Calculated properties

Formula, Symmetry, Functional, Result
Ba6 S5 Te1, "C2/m, no. 12", r2SCAN+rVV10, average on-site force constant of Ba 70 N/m; average on-site force constant of Te 78 N/m; average on-site force constant of S 57 N/m
C1 Ca2 F2 N2, "P-3m1, no. 164", r2SCAN, average on-site force constant of Ca 134 N/m; average on-site force constant of C 872 N/m; average on-site force constant of N 493 N/m; average on-site force constant of F 93 N/m